First-principles data

* GeSi₂N₄ (#11), biaxially strained by -1.6% in the (001) plane: PBE+D3 (remark: doubtful) mean electron mass 0.56 m_e
* HfRu₃AlN₃ (#187): r2SCAN meta-GGA density 9.727 g/cm³, mean distance to the nearest neighbour 2.158 Å, lattice constant a 3.133 Å, lattice constant c 22.12 Å, mean distance from the Ru site to its first shell of neighbours 2.137 Å